{"compound": "SrRh₂P₂ (strontium rhodium phosphide)", "space_group": "I4/mmm", "system": "geometry optimized at the r²SCAN level", "method": "hybrid DFT (HSE06)", "average carrier speed at the Fermi level [×10⁵ m/s]": 6.76}
{"compound": "amorphous SiOCN with 11% H (modelled as Si40O40N18C10H14)", "system": "reaction Si-C + H2 → Si-H + H-C of one molecule with one Si-C bond, at one 1.98 Å bond picked for a low product, with the attacked Si bonded to 3 O and 1 C, and the leaving C to 2 H and 2 Si at angles of 101°, 102° and 140° to the bond", "method": "rev-vdW-DF2 on r²SCAN+rVV10 geometries", "remark": "barely checked against measurements; the glass is a bond-switching model; other bonds change too; probably about 0.2 eV too low, to judge by coupled cluster on molecules", "ETS (vs. free gas + empty glass) [eV]": 2.15, "activation energy relative to the molecule's lowest-energy state next to the bond [eV]": 2.31}
{"compound": "gaseous In(NEtMe)3⁻", "system": "doublet, anion of: tris(ethylmethylamido)indium", "method": "ωB97X-D3(BJ)", "minimum center–ligand bond length r(In–N) [Å]": 2.126, "longest center-to-ligand In–N distance [Å]": 2.143, "narrowest N–In–N angle [deg]": 104, "largest ∠N–In–N [deg]": 108}
{"compound": "hydroxylated α-cristobalite SiO₂(101) (single silanols, 4.9 OH/nm²)", "system": "band of the antisymmetric Si-Cl stretch of Cl bonded to Si (mixed with the skeletal bend at Si bonded to C, two Cl and O; one mode per cell) at the reacting site after the step O-H* + Si(nPr)Cl3 → O-Si(nPr)Cl2* + HCl, cell area 1.6 nm²", "method": "r²SCAN+rVV10", "remark": "such values missed their lab check in r2SCAN+rVV10; the product may have lower forms", "band position (harmonic approximation) [1/cm]": 580, "harmonic frequency of the deuterated isotopologue (D replacing H) [1/cm]": 573}
{"compound": "tetragonal (P4mm) BaTiO₃(001) sandwiched between SrO-terminated SrRuO₃(001) electrodes under short-circuit conditions", "system": "TiO₂-terminated film of 25 cation planes, cubic perovskite SrRuO₃ electrodes coherently strained to the film, sharp interfaces, monodomain", "method": "r²SCAN+rVV10", "remark": "not checked against measurements; a band edge is near the Fermi level in r2SCAN+rVV10, so carriers may spill into the film", "OOP polarization at E = 0 for the atomic configuration at the center of the film [μC/cm2]": 26.8, "D-field in the middle of the film [μC/cm2]": 25.9}
{"compound": "a-Si₃N₄ with 4.3 NH₂/nm² and 4.3 NH/nm²", "system": "reaction N-H* + BCl3 → N-BCl2* + HCl, 1.16 nm² surface unit cell, gas-phase pressure of 10 Pa", "method": "transition-state theory on r²SCAN+rVV10", "remark": "this method missed its lab check on sticking probabilities; includes a surface proton's move; its edge-sharing tetrahedra may be unusually reactive; one patch of a glass that a learned potential made; the adsorbed by-product has given its proton to another atom; the slab has a lower form", "lg(r_net / s⁻¹) per site, competing pathways excluded, T = 150 °C": 3.2, "lg(r_net / s⁻¹) per site, competing pathways excluded, T = 250 °C": 4.3, "lg(r_net / s⁻¹) per site, competing pathways excluded, T = 350 °C": 4.3, "lg(r_net / s⁻¹) per site, competing pathways excluded, T = 450 °C": 4.3}
{"compound": "tetragonal (P42/nmc) ZrO2 with Sr on 3.12% of the cation sites and compensating vacancies on 1.56% of the O sites", "system": "clamped to the polar phase's (001) plane at -1% biaxial strain, in its own lowest orientation, one quasi-random Zr31SrO63 cell", "method": "r²SCAN+rVV10", "Sr effective coordination number": 6.8, "average bond length lav of Sr [Å]": 2.430, "Zr effective coordination number": 6.6, "average bond length lav of Zr [Å]": 2.145, "O effective coordination number": 3.3, "average bond length lav of O [Å]": 2.148}
{"compound": "a free-standing (001) film of 6 cation layers cut from polar orthorhombic (Pca21) HfO2", "system": "polar axis c, 1×2 cell, with 2 × (OH⁻ added on the positive face and H⁺ added on the negative face), doped with 1 Ti for Hf per 52 Å² cell, dopants in the outermost cation layer at the polarization's negative face", "method": "one-shot HSE06 on r²SCAN+rVV10 orbitals and geometries", "remark": "not checked against measurements", "dopant solution energy (rutile TiO₂ consumed, monoclinic HfO₂ formed) [eV per Ti]": -0.398}
{"compound": "tungsten monocarbide", "space_group": "P6̄m2", "system": "randomly distributed substitutional Si on W sites, c = 11.8/100 per lattice site, or 24% relative to W sites only, static ions, directional average", "method": "r²SCAN + Kubo-Greenwood on PBEsol geometries", "remark": "not checked against measurements; the true value may be far higher, owing to localization; some light atoms bonded to each other", "residual resistivity ρ0 [μΩ cm]": 438, "ρ_res/c (c = defect concentration) [μΩ cm per % of sites]": 37}
{"compound": "clean Rh(111) surface", "system": "C atom (bonded to 3 H and C; 3.4 Å above the adsorbate-free surface's top heavy atom; one of 3 alike) of intact adsorbed Si(OEt)4, surface coverage 1.01 nm⁻²", "method": "RPBE ΔSCF on r²SCAN+rVV10 geometries", "remark": "its lab check passed, but had no case like this; the hole is probably overscreened in this small cell", "C 1s binding energy (referenced to the Fermi level, calibrated to one measured line) [eV]": 285.13}
{"compound": "a-GaZnO (Ga:Zn = 5:1)", "system": "O atom (bonded to 3 Ga at 1.88 to 1.97 Å), defect-free, melt-quenched sample 1", "method": "LAK on r²SCAN geometries", "remark": "such values missed their lab check; a learned potential made the glass", "C_Q (e²qQ/h) of ¹⁷O [MHz]": 4.55}
{"compound": "gaseous ScCl2(OEt)", "system": "name: dichloro(ethoxo)scandium", "method": "ωB97M-V without VV10//ωB97X-D3(BJ)", "electric dipole moment [D]": 3.59}
{"compound": "the gas-phase dissociative ionization e⁻ + PH2(OEt) → PH2⁺ + OEt + 2 e⁻", "method": "CCSD(T)//ωB97X-D3(BJ)", "remark": "not checked against measurements; a structure keeps a stray imaginary mode", "thermochemical onset at 0 K [eV]": 13.18}
{"compound": "gas-phase dissociation Zr(OMe)4(OH2)⁻ (in loosely held pieces) → Zr(OMe)3(OH2) + OCH3⁻", "method": "ωB97M-V//ωB97X-D3(BJ)", "remark": "not checked against measurements; the ion is at best metastable", "energy change on dissociation at 0 K [eV]": 2.99}
{"compound": "hydrogenated amorphous SiC with 42 atomic percent hydrogen (simulated as Si₄₀C₄₄H₆₀)", "system": "reaction Si-CH3 + H2 → Si-H + CH4 of one molecule with one Si-CH3 bond, at one 1.88 Å bond picked for a low transition state and for a low product, with the attacked Si bonded to 2 C and 2 Si, and the leaving C to 3 H and 1 Si at angles of 108°, 109° and 114° to the bond", "method": "rev-vdW-DF2 on r²SCAN+rVV10 geometries", "remark": "not checked against measurements; the glass is a bond-switching model", "encounter complex energy relative to the infinitely separated molecule and glass [eV]": 0.54}
{"compound": "amorphous In-Ga-Zn-O (In:Ga:Zn = 1:4:1)", "system": "O atom (bonded to 1 In, 1 Ga and 1 Zn; to 1 In, 2 Ga and 1 Zn without the defect; 2.93 Å from the defect) at interstitial H (charge -1; as H on metal; nearest metals Zn at 1.6 Å, Ga at 1.8 Å, Ga at 2.7 Å, Ga at 3.4 Å and Ga at 3.4 Å)", "method": "HSE06 on r²SCAN geometries", "remark": "such values missed their lab check; a learned potential made the glass; usually not the lowest form at this charge", "C_Q (e²qQ/h) of ¹⁷O [MHz]": -3.84}